Benchmark for K2Pd(OH)6 (R-3)

### Density
| source | value | notes |
|---|---|---|
| measured | 3.18 g/cm³ | X-ray density, X-ray diffraction |
| r2SCAN | 3.2 g/cm³ | calculated |
| r²SCAN+rVV10 | 3.28 g/cm³ | calculated |